DFT results

Formula	Space group	Functional	Remark	E_form [eV per atom]
SnRbCsF₆	P3m1, trigonal	DFT-PBE	doubtful: it includes the strain energy of another functional's geometry	-2.74